DFT results

TaN(001)/amorphous HfO2/TaN(001) with an excess of 4.8 O atoms nm⁻², added O atom (bonded to 1 Ta at 2.02 Å and 2 Hf at 2.12 Å; 1.9 Å into the amorphous HfO2 from the electrode's outer plane) at interstitial O (1.9 Å into the amorphous HfO2 from the electrode's outer plane) in a stack / r2SCAN ΔSCF (remark: atoms' shifts narrowly missed their lab check; one small model of the interface; the stack has a lower, rebuilt form; includes a wider rearrangement of the stack; the shift's zero is unsure by a few tenths of an eV) / ΔBE(O 1s) vs. the defect-free a-HfO2 average at 3–5.5 Å from the metal: -0.99 eV
monoclinic HfO2(001) on amorphous SiO2, O atom (bonded to 2 Si at 1.58 to 1.70 Å with an angle of 133°; 3.1 Å from the defect's centre; 2.8 Å into the amorphous SiO2 from the interface) at an O vacancy with added 2 F (charge -2; 0.2 Å into the amorphous SiO2 from the interface) in a stack / PBEsol ΔSCF on HSE06 geometries (remark: atoms' shifts narrowly missed their lab check; one small model of the interface; atoms move off their sites; includes this model's interface dipole) / O 1s core-level shift (CLS) referenced to the mean binding energy within the m-HfO2 in the absence of the defect: -0.59 eV / initial-state contribution to the O 1s core-level shift relative to the average line inside defect-free monoclinic HfO2: -1.75 eV / core-hole screening contribution to the O 1s binding energy shift, referenced to the average over interior sites of defect-free m-HfO2: 1.16 eV